According to r2SCAN+rVV10, monoclinic ordered Ga0.2Al0.8As0.4Sb0.6(010) (Cm, No. 8) (d_slab = 8.4 Å) has an ionization energy of 5.25 eV.

At the r2SCAN level, the (100) surface of HfTi2SiO8 (Cmm2) (9.6 Å film) shows an electron affinity of 6.01 eV.

At the r2SCAN+SOC level, neutral N at an interstitial site (N_i) in tetragonal Al6MoTi (P4/mmm, No. 123) (32-site supercell) shows a density of states within about 0.4 eV of the Fermi level of 0.286 states/eV per atom.

According to HISS, In4BiTe3 (I4/mmm) has a density of states within about 0.4 eV of the Fermi level of 0.299 states/eV per atom.

According to SevenNet-0 (machine-learned potential), a neutral Mn-on-Al antisite in MnAu5Al (P4/mmm) (28-atom cell, from the pure elements) has a formation energy of 1.21 eV.

According to PBEsol, tetragonal Mo4Nb5 (I4/mmm, No. 139) has a bulk modulus of 224 GPa.

At the r2SCAN level, rhombohedral ordered PbS0.6Te0.4(010) (R-3m, No. 166) (d_slab = 6.5 Å) shows a surface energy of 0.52 J/m².

At the MS0 level, substitutional Lu on the Sn site (LuSn) in ordered chalcopyrite SnZnP2 (substituted fraction x = 1/10) (remark: doubtful: it includes the strain energy of another functional's geometry) shows a substitution energy of -0.67 eV.

According to HSE06, substitutional Cd on the Cu site (CdCu) in tetragonal Cu2AuLa2 (P4/mbm, No. 127) (substituted fraction x = 1/12) has a density of states within about 0.4 eV of the Fermi level of 0.670 states/eV per atom.

At the r2SCAN level, a neutral O vacancy (VO) in cubic TaFeSr2O6 (Fm-3m, No. 225) (30-atom simulation cell, with respect to the elemental phases) (remark: not the ground state; doubtful: the run may have ended in a false, metastable or unconverged electronic or spin state) shows a formation energy of 4.96 eV.

At the PBEsol level, the (11-20) surface of CoPdNi5 (R3m) (3.8 Å film) shows a surface energy of 2.45 J/m².

According to rVV10, a sheet of Al2S2Se (C2/m) (1 layer) (remark: doubtful) has an ionization energy of 5.85 eV.